DFT results

* first-order saddle point on the gas-phase ligand-exchange pathway from Sn(C2H5)2(CH3)2 + Zn(C2H5)2 to Sn(C2H5)3(CH3) + Zn(C2H5)(CH3), singlet path: ωB97X-D3(BJ) length of the Sn-C bond being cleaved 2.56 Å, Mayer bond order of the scissile tin–carbon bond 0.39, length of the Zn-C bond being cleaved 2.09 Å, Mayer bond order of the scissile zinc–carbon bond 0.64, Sn···C separation in the nascent bond 2.65 Å, Mayer bond order of the forming Sn-C bond 0.33